Pd$_{5}$Hg$_{2}$Sn (space group P4/mmm)
functional: PBEsol
net magnetic moment: 0.00 μB/atom

Ir3Ga (space group P63/mmc)
functional: r²SCAN
shear modulus: 70 GPa
Young's modulus: 194 GPa